| Formula | Space group | Case | Theory | Electronic density of states near the Fermi level (within about 0.2 eV) [states/eV per atom] |
|---|---|---|---|---|
| AgW₂O₆ | Fm3̄m | - | GGA-PBE | 0.156 |
| NiAg₂Al₅ | Pmm2 | +1.2% isotropic strain within the (001) plane | GGA-PBE | 0.336 |